an N vacancy near the interface of SiO2 on Si3N4 (model 2), 0.4 Å into the amorphous SiO2 from interface 2, at a site bonded to 3 Si
functional: TASK
remark: one site in one model; a metastable level in HSE06; includes a wider rearrangement of the stack; the defect moves or rebonds away from this site; the same calculation in HSE06 missed its lab check
(+1/0) charge transition level above the a-Si3N4 VBM: 2.49 eV